According to r2SCAN, K2Cu9S6 (Cm) has a formation energy per atom of -0.46 eV atom⁻¹.
According to PBE, a (001)-oriented Cu3Sb4Se8 surface (#6) has a surface formation energy of 0.11 J m⁻².
At the PET-MAD corrected by r2SCAN+rVV10, by classical dynamics level, KLi2(OH)3 (P21/m) (remark: an upper limit) shows a log₁₀ D*(Li) (value or upper bound, 600 K, 2% Li vacancies, MD with a DFT-corrected MLIP) of -7.41 cm²/s and a log₁₀ σ_Li (ionic, 600 K, 2% of Li sites vacant, value or upper limit) of -2.58 log₁₀ of S/cm.
At the G₀W₀@r2SCAN level, barium lutetium telluride (BaLu2Te4) (#62) (start: r²SCAN) shows a minimum direct G0W0 band gap (r2SCAN starting point) of 1.81 eV and a r2SCAN-based G0W0 direct–fundamental gap difference of 0.00 eV.